Computed values

[r2SCAN meta-GGA] Si(001) + 1 As + 2 B + 1 H (structure 241321): E − E_initial = -4.78 eV